1. YScN2 [C2/m]: HSEsol (remark: doubtful: the step to a band edge, which was taken from another method's bands, may not hold here) calculated energy gap 0.86 eV
2. ScLaBiFeO6 [R3]: PBEsol (remark: not the ground state) shear modulus (VRH average) 57.65 GPa, Young's modulus E in the Hill approximation 149.1 GPa, C11 253.6 GPa, C12 123.8 GPa, C13 71.01 GPa, C33 130.8 GPa
3. ordered Hf0.5Zr0.5O2 [Pmmn], (010) facet, t_film = 7.2 Å: PBE (remark: doubtful: it includes the strain energy of another functional's geometry) surface formation energy 1.02 J/m²
4. PdAg3 [I4/mmm]: PBE unit-cell parameter a 4.121 Å, lattice parameter c 8.057 Å, volumetric mass density 10.44 g/cm³, average nearest-neighbor distance 2.881 Å, smallest interatomic separation 2.881 Å
5. ordered Cd0.8Hg0.2S [R3m]: MACE-MPA-0 (machine-learned potential) (remark: without LO-TO splitting) highest optical phonon frequency at Γ 273 cm-1
6. TiPtSi2 [Pmn21], (100) facet, t_film = 7.1 Å: LDA electron work function 4.07 eV
7. TiMo3S4Te4 [P3m1], neutral vacant Mo site (next to 3 S and 3 Te), supercell of 36 atoms: PBE electronic density of states near the Fermi level (within about 0.4 eV) 0.541 states/eV per atom
8. ZrTa2C3 [P-3m1], (10-10) facet, t_film = 5.5 Å: PBEsol electronic density of states near the Fermi level (within about 0.2 eV) 0.546 states/eV per atom
9. NaLi2Rh3O6 [C2/m]: r²SCAN (remark: doubtful) hole effective mass (harmonic mean over directions) 3.259 mₑ
10. TiTaNbC3 [P-3m1]: LAK electronic density of states near the Fermi level (within about 0.4 eV) 0.289 states/eV per atom
11. RhNiAl2 [P4/mmm], neutral Ni-on-Rh antisite defect, 32-atom cell, μi = μi(pure element): r²SCAN (remark: doubtful: it includes the strain energy of another functional's geometry) ΔEf 1.01 eV
12. Sb2POCl [P4/nmm], (100) surface, 7.8 Å film: PBE calculated energy gap 0.55 eV
13. Fe3Co2NiSn6 [Cmmm]: LDA net magnetic moment μ 0.42 μB per atom
14. Zn6S5Se [P3m1]: HSE06@PBE calculated maximum bandgap in the neighbourhood of the Fermi energy 2.526 eV, calculated HOMO-LUMO energy gap ΔEHL 2.526 eV
15. AuCuSn8 [C222], (100) facet, t_film = 13.3 Å: revPBE (remark: doubtful) electronic density of states near the Fermi level (within about 0.2 eV) 0.458 states/eV per atom
16. AlSb, neutral Sb-on-Al antisite defect, 32-atom supercell, Sb-rich conditions: LDA (remark: doubtful: it includes the strain energy of another functional's geometry) ΔEf 1.31 eV